| crystal | space group | system | theory | isotropic ¹³C hyperfine coupling a [MHz] | axial ¹³C hyperfine coupling b (A∥ = a + 2b) [MHz] | net spin on the atom (in its Voronoi cell) [electrons] |
|---|---|---|---|---|---|---|
| C | Fd-3m | Be on C's site next to N on C's site, charge 0, spin 1/2, about Cs symmetry, nucleus: C with 4 C at 1.53 to 1.55 Å, 2.41 Å from the atom with the most spin | DD-PBE0 on HSE06 geometries | 16.8 | 4.72 | 0.033 |
| 4H-SiC | - | Be_C, 4H polytype, charge +3, spin 1/2, on the quasi-cubic site of C, about C1 symmetry, nucleus: C with 4 Si at 1.84 to 1.90 Å, 3.64 Å from the atom with the most spin | DD-PBE0 on HSE06 geometries | 14.7 | 2.68 | 0.026 |